Calculated properties

Q: What does HSE06 on r²SCAN+rVV10 geometries give for a slab model of the orthorhombic Pca21 Hf0.5Zr0.5O2 (100) surface (free-standing, 6 cation layers) (polar axis along c, alternating Hf/Zr layers, 2 extra O per 26 Å² on each face, bound as peroxide) (remark: not checked against measurements; the bare film is only metastable)?
A: The energy change from the bare film (per O added as a peroxide, taking up O2, negative if favorable) is 0.530 eV and the change in ionisation energy from the bare film (from the bulk band edge, mean of both faces) is 1.29 eV.